First-principles data

| Formula | Space group | Case | Theory | Density of electronic states g(E) within roughly 0.2 eV on either side of the Fermi level [states/eV per atom] | Average Fermi velocity [10⁵ m/s] | E(ε) − E(0) [meV atom⁻¹] | Uniaxial stress (tension positive) [GPa] |
|---|---|---|---|---|---|---|---|
| CuBi | P6₃/mmc, hexagonal | uniaxially strained by +3.6% along [11̄00] | r²SCAN | 0.401 | 8.641 | 5.880 | 2.595 |